{"formula": "Li₂FeNi₃O₈", "sg": "No. 166", "case": "-1.5% strain applied along the [0001] axis", "xc": "GGA-PBEsol", "remark": "doubtful", "V/N [Å³ per atom]": 9}
{"formula": "CoPdAgIn", "sg": "F-43m", "case": "at 4 GPa", "xc": "PET-OMat-S (machine-learned potential)", "V/N [Å³ per atom]": 16}
{"formula": "Nb₅Fe₄Si₄", "sg": "No. 87", "xc": "GGA-PBE", "V/N [Å³ per atom]": 14}
{"formula": "InGaN2", "sg": "P3m1", "case": "-1.5% biaxial strain in the (11-20) plane", "xc": "r²SCAN", "effective mass of electrons [m0]": 0.09}
{"formula": "Mg₆ZnO₇", "sg": "No. 166", "case": "under biaxial strain of -2.25% in the (101̄0) plane", "xc": "rigid-ion Morse (force field)", "strain energy Es [meV atom⁻¹]": 10.98, "mean in-plane stress σ∥ (positive = tensile) [GPa]": -8.575}
{"formula": "Li₂TaNbO₆", "sg": "No. 146", "case": "+0.8% strain applied along the [0001] axis", "xc": "GGA-PBE", "a-axis lattice constant [Å]": 5.178, "unit cell dimension c [Å]": 14.07, "mass per unit volume [g/cm³]": 5.851, "average nearest-neighbor distance [Å]": 1.939, "distance from tantalum to the closest atom in its first coordination shell [Å]": 1.911, "maximum distance from Ta to its first-shell neighbors [Å]": 2.121}
{"formula": "Sc₂SrSnO₆", "sg": "No. 146", "xc": "DFT-LDA", "calculated band gap Eg [eV]": 2.9}
{"formula": "EuCo₂Si₂", "sg": "No. 139", "xc": "GGA-PBE", "highest spin magnetic moment among all atomic sites [μ_B]": 6.403}
{"formula": "ordered MnS₀.₅Se₀.₅", "sg": "No. 166", "xc": "GGA-PBEsol", "a-axis lattice constant [Å]": 3.658, "unit cell dimension c [Å]": 17.69, "mass per unit volume [g/cm³]": 5.367, "average nearest-neighbor distance [Å]": 2.537, "distance from manganese to the closest atom in its first coordination shell [Å]": 2.496, "maximum distance from Mn to its first-shell neighbors [Å]": 2.661}
{"formula": "InVC₂", "sg": "No. 160", "case": "under biaxial strain of +1.5% in the (112̄0) plane", "xc": "GGA-PBEsol", "a-axis lattice constant [Å]": 3.431, "unit cell dimension c [Å]": 16.54, "mass per unit volume [g/cm³]": 5.689, "average nearest-neighbor distance [Å]": 1.950, "distance from vanadium to the closest atom in its first coordination shell [Å]": 1.799, "maximum distance from V to its first-shell neighbors [Å]": 2.039}
{"formula": "TiMoSe₃Te", "case": "freestanding sheet", "xc": "GGA-PBEsol", "E_form [eV atom⁻¹]": -0.7}
{"formula": "Mg6MnO8", "sg": "Fm-3m", "xc": "GGA-PBEsol", "highest spin magnetic moment among all atomic sites [μ_B]": 2.777}